{"formula": "Mo₅Ta₂", "sg": "#139", "xc": "DFT (PBEsol)", "density of states within about 0.2 eV of the Fermi level [states/eV per atom]": 0.549, "shear modulus (Hill average) [GPa]": 106.5, "Young's modulus (Hill average) [GPa]": 281.0, "elastic constant C11 [GPa]": 446.5, "elastic constant C12 [GPa]": 170.2, "elastic constant C13 [GPa]": 168.8}